Calculated properties

compound  space group  system  functional  Bader charge of the F atom in charge state +1 [e]  Bader charge of the F atom in charge state -1 [e]
PbZrO3  Pbam, #55  O-site F (FO), on the 4g site with 2 Zr + 1 Pb neighbours at a mean 2.21 Å  r2SCAN  -0.84  -0.85